DFT results

We ran PET-MAD-S 1.6 (machine-learned potential) on a (11-20) slab of B1 C1 Na1 (#194) (d_slab = 4.2 Å) and found that its surface energy γ is 1.83 J/m^2.